Calculations on an Alᵢ center in titanium diboride in P6/mmm with RPBE on r²SCAN geometries (remark: not checked against measurements; may not be converged with the cell's size; it pushes an atom of B off its site) yield a solution energy (against bulk Al) of 9.17 eV.
With r²SCAN+rVV10 on r²SCAN geometries, we obtain for an extra Ru atom in hydrogenated amorphous silicon carbide (SiC:H) with 42% H (charge +1, Fermi level at mid-gap, mean over cells' lowest sites) (remark: not checked against measurements; the glass is a bond-switching model) a solution energy (against bulk Ru) of 2.45 eV and a solution energy (against a free Ru atom) of -4.22 eV.
With PBE0-D3(BJ) on r²SCAN+rVV10 geometries, we obtain for one Ar atom in hydrogenated amorphous silicon nitride (a-SiN:H, 20 at.% H, Si₄₄N₆₂H₂₆ supercell) (most stable site in a single supercell, center 2.05 Å from the nearest unperturbed host atom, shortest guest–host distance d(Ar–H) = 2.28 Å) (remark: not checked against measurements; the glass is a bond-switching model) a solution energy (from the free gas, negative if bound) of 0.40 eV.
Calculations on a Bᵢ center in copper in Fm-3m (ground-state site, B–Cu coordination number 6, boron uptake from B₂H₆ with H₂ evolution) with PBEsol on rescaled r²SCAN geometries (remark: the same calculation in r2SCAN missed its lab check on heats of solution) yield a solution energy (without zero-point energy) of 1.77 eV and a solution energy (with zero-point energy from r2SCAN) of 1.44 eV.
Calculations on a Ru_Ti center in titanium disilicide in Fddd (chemical potentials bounded by the elemental phases or spontaneous vacancy formation, competing compounds not considered) with PBEsol on r²SCAN geometries (remark: not checked against measurements) yield a solution energy (Ti-rich, Ru from bulk Ru) of 0.40 eV and a solution energy (Si-rich, Ru from bulk Ru) of -1.61 eV.
With PBEsol on r²SCAN geometries, we obtain for ruthenium interstitial in amorphous Ta₇₅Si₂₅ (largest interstitial voids as initial sites, relaxed, arithmetic mean over sites) (remark: not checked against measurements; a learned potential made the glass) a solution energy (against bulk Ru) of 0.34 eV.
Calculations on one CO2 molecule in hydrogenated amorphous silicon carbonitride (SiCN:H) with 39% H (modelled as Si36N22C28H54) (at one cell's lowest site, centred 2.51 Å from the nearest atom of the undisturbed glass, closest contact O to H 2.20 Å) with r²SCAN on r²SCAN+rVV10 geometries (remark: not checked against measurements; the glass is a bond-switching model; for the intact gas, which may also react with the glass) yield a solution energy (from the free gas, negative if bound) of -0.27 eV.
With rev-vdW-DF2 on r²SCAN+rVV10 geometries, we obtain for one H2 molecule in non-crystalline AlN (most stable site in a single supercell, center 2.25 Å from the nearest unperturbed host atom, shortest guest–host distance d(H–N) = 2.01 Å) (remark: not checked against measurements; a learned potential made the glass; for the intact gas, which may also react with the glass) a solution energy (from the free gas, negative if bound) of 0.61 eV.
Calculations on one Ar atom in fluorinated silicate glass (SiOF) containing 7 at.% F (Si₃₆F₈O₆₈ cell) (most stable site in a single supercell, center 3 Å from the nearest unperturbed host atom, shortest guest–host distance d(Ar–F) = 3.08 Å) with r²SCAN+rVV10 (remark: not checked against measurements; the glass is a bond-switching model) yield a solution energy (from the free gas, negative if bound) of -0.26 eV and a zero-point correction to the solution energy of 0.01 eV.
With PBEsol on rescaled r²SCAN geometries, we obtain for the bound vacancy–carbon pair in tungsten in Im-3m (C coordination: 5 W, incl. E_f(vacancy), C source: CH₄, H₂ released) (remark: not checked against measurements) a solution energy (without zero-point energy) of 4.52 eV and a solution energy (with zero-point energy from r2SCAN) of 3.98 eV.
With PBEsol on r²SCAN geometries, we obtain for a Ta_Ti center in titanium trialuminide in I4/mmm (chemical potentials bounded by the elemental phases or spontaneous vacancy formation, competing compounds not considered) (remark: not checked against measurements) a solution energy (Ti-rich, Ta from bulk Ta) of 0.25 eV and a solution energy (Al-rich, Ta from bulk Ta) of -1.37 eV.
With RPBE on rescaled r²SCAN geometries, we obtain for F trapped at a vacancy of Al in IrAl in Pm-3m (F next to 8 Ir and 6 Al, including the vacancy's formation, F taken from HF with release of H2, removed Al referred to the pure element) (remark: not checked against measurements; the real crystal is probably full of vacancies, unlike this ideal one) a solution energy (without zero-point energy) of 4.22 eV and a solution energy (with zero-point energy from r2SCAN) of 4.15 eV.